Simulation summary

CuAu₂(001) surface (Pnma), 8.3 Å film by DFT-PBEsol (remark: doubtful) → workfunction 4.77 eV
NiCo₃SiGe (Pmn2₁) by MACE-MPA-0 (machine-learned potential) → V/N 11.2 Å³/atom
AlGa₂P₃ (P3m1), In(Al) (site 1 of 2), 1 in 8 by PET-OMat-S (machine-learned potential) → substitutional energy 0.94 eV
Ta3V2Ni (Cmmm) by hybrid DFT (HSE06) (remark: doubtful: it includes the strain energy of another functional's geometry) → formation energy per atom -0.05 eV per atom
KGeVCl₆(112̄0) surface (P312), 9.8 Å film by r²SCAN+rVV10 → net spin moment 0.22 μB per atom
W2Mo4C5Si (P3m1), neutral Si-on-Mo antisite (site 2 of 4), 48-atom cell by r²SCAN+SOC → density of states within about 0.4 eV of the Fermi energy 0.337 states/eV per atom
GaPdRh(110) surface (I4mm), 12.3 Å film by DFT (r2SCAN) → workfunction 4.94 eV
GaNi₂Ca(101̄0) surface (P6₃/mmc), 3.5 Å film by hybrid DFT (HSE06) → calculated electronic band gap 0.00 eV
YbNi4As2 (P42/mnm), (001) surface, 5.5 Å film by r²SCAN+rVV10 (remark: doubtful: it includes the strain energy of another functional's geometry) → surface energy σ 1.90 J/m²
NiMgSi(100) surface (P4/nmm), 3.8 Å film by DFT (r2SCAN) → density of states within about 0.2 eV of the Fermi energy 0.578 states/eV per atom
Pt₆MnY (P4/mmm), Vac(Pt)⁰ (next to 2 Mn, 8 Pt and 2 Y), 32-atom cell by DFT-PBEsol → mean radial shift ⟨Δr⟩ of the defect's first neighbours (negative if inward) -0.036 Å, maximum host-atom displacement 0.135 Å
Ag₂PdBa(112̄0) surface (R3̄m), 6.9 Å film by hybrid DFT (HSE06) → density of states within about 0.2 eV of the Fermi energy 0.410 states/eV per atom
VB2F8 (C2/m) by DFT (r2SCAN) (remark: doubtful: it includes the strain energy of another functional's geometry) → formation energy per atom -2.99 eV per atom
PuSb₂(110) surface (Cmce), 4.3 Å film by DFT-PBEsol → surface energy σ 0.69 J/m²
Ni₉Ti₂Sb (P4/mmm), Vac(Ni)⁰ (site 2 of 4), 48-atom cell by hybrid DFT (HSE06) → density of states within about 0.4 eV of the Fermi energy 0.304 states/eV per atom
L12 Pd₃Ti, Ga(Ti), 1 in 8 by DFT (r2SCAN) (remark: doubtful) → density of states within about 0.4 eV of the Fermi energy 0.277 states/eV per atom
ordered Sr₀.₇₅Ca₀.₂₅S (P4/mmm) by rev-vdW-DF2 → calculated largest energy gap near the Fermi level 2.382 eV, calculated energy gap between occupied and unoccupied states 2.382 eV
Ga₄Au₄Pd₃NiPt₄ (I4mm) by r²SCAN+rVV10 → calculated electronic band gap 0.00 eV
TaMo4CN4 (P3m1), Cr substituting for Mo (site 1 of 4), 25% Cr by DFT-PBEsol → density of states within about 0.4 eV of the Fermi energy 0.503 states/eV per atom
AlZnCa₆ (I4/mmm) by HSEsol → calculated electronic band gap 0.00 eV
Mg2SiO4 (P-3m1), Ga substituting for Mg (site 1 of 2), 1 in 12 by DFT (r2SCAN) → total spin moment per cell 1 μB, largest local magnetic moment (spin contribution) 0.400 μB
In₂AuBaGe (I4mm) by DFT-PBEsol → density of states within about 0.2 eV of the Fermi energy 0.329 states/eV per atom
AgPdSrGe₂ (I4̄m2) by optB86b-vdW → density of states within about 0.4 eV of the Fermi energy 0.451 states/eV per atom
Ta2NbVN4 (Pmm2), O substituting for N (next to 1 Nb, 3 Ta and 2 V), 1 in 16 by HISS → density of states within about 0.4 eV of the Fermi energy 0.096 states/eV per atom
GaP(001) surface (P4₂/mnm), 3.8 Å film by hybrid DFT (HSE06) → electron affinity 3.39 eV [observed: GaP (cubic, F-43m): electron affinity 3.8 eV]
Zr4S3OH4Br4 (R3m) by r²SCAN+D3(BJ) → harmonic average of the effective mass of holes over crystal directions 1.231 m_e, excess enthalpy over a mechanical mixture of R3m ZrSHBr and R3m ZrOHBr 5.194 meV atom⁻¹
Zn₃Cd₂Se₂Te₃(010) surface (Cm), 4.3 Å film by hybrid DFT (HSE06) → calculated electronic band gap 2.99 eV
ilmenite SnCdO₃ (R3̄), Ag(Sn), 12.5% Ag by optB86b-vdW → total spin moment per cell 0.999 μB, largest local magnetic moment (spin contribution) 0.315 μB
K2VFCl4 (P4/mmm), neutral V vacancy, 32-atom cell, from the pure elements by r²SCAN+rVV10 (remark: doubtful: it includes the strain energy of another functional's geometry) → defect formation energy 6.75 eV
Pd2Au2Bi (P4/mbm), (100) surface, 3.6 Å film by hybrid DFT (HSE06) (remark: doubtful: it includes the strain energy of another functional's geometry) → surface energy σ 1.06 J/m²
MoNbTaP₃ (Cm) by DFT-PBEsol (remark: without LO-TO splitting) → top zone-centre optical mode 417 1/cm
Rb₂GeClBr₃ (Immm), Vac(Br)⁰ (6-fold site), 35-atom cell by SOGGA → total spin moment per cell 0.999 μB, largest local magnetic moment (spin contribution) 0.130 μB